Computed values

AlBN2 in P-6m2
functional: HSEsol
theoretical band gap: 3.6 eV